Computed values

At the r2SCAN level, a Ga atom (bonded to 4 O; 3.45 Å from the defect) at an O vacancy holding one H (charge -1; as H on metal; the missing O was bonded to 1 In, 1 Ga and 2 Zn; nearest metals Zn at 2.1 Å, In at 2.3 Å, Zn at 2.3 Å, Ga at 2.5 Å and Ga at 3.4 Å) in amorphous multicomponent oxide with In, Ga and Zn cations in a mole ratio of 1:1:2 (remark: such values missed their lab check; a learned potential made the glass; metals trap two of the electrons, and in HSE06 such forms are almost never as stable as charge +1; includes a lasting rearrangement of the glass) shows a NQCC C_Q for Ga-71 of 28.1 MHz and a quadrupole asymmetry parameter η of 0.38.

According to LAK on r2SCAN geometries, a Ga atom (neighbours O at 1.81, 1.85, 1.85 and 1.99 Å; nearest metal In at 3.05 Å; 2.32 Å from the defect) at an O vacancy (charge +2; the missing O was bonded to 1 In and 2 Ga; nearest metals Ga at 2.3 Å, Ga at 2.4 Å, In at 2.4 Å, Ga at 3.1 Å and Ga at 3.1 Å) in amorphous oxide of In and Ga in the atomic ratio 2:1 (remark: such values missed their lab check; a learned potential made the glass; the structure isn't a minimum in HSE06; includes a lasting rearrangement of the glass) has a NQCC C_Q for Ga-71 of 30.7 MHz and a quadrupole asymmetry parameter η of 0.18.

According to r2SCAN, a Ga atom (bonded to 4 O at 1.82 to 1.89 Å) (the lower in coupling of 2 such) in amorphous multicomponent oxide with In, Ga and Zn cations in a mole ratio of 2:2:1 (quenched, defect-free, sample ID 7) (remark: such values missed their lab check; a learned potential made the glass) has a NQCC C_Q for Ga-71 of -9.9 MHz and a quadrupole asymmetry parameter η of 0.61.

According to r2SCAN, a Ga atom (bonded to 5 O at 1.84 to 2.30 Å) in amorphous oxide of Ga and Zn in the atomic ratio 5:1 (quenched, defect-free, sample ID 2) (remark: such values missed their lab check; a learned potential made the glass; the sign means little, as η is near 1) has a NQCC C_Q for Ga-71 of -19.3 MHz and a quadrupole asymmetry parameter η of 0.92.